Compound, Symmetry, Case, Method, Result
orthorhombic CoAg2Cu, #25, +3% biaxial strain in the (001) plane, PBEsol, net magnetization 0.40 μ_B/atom
orthorhombic NiAlF5, #71, -, PBEsol, average volume per atom 11.3 Å^3/atom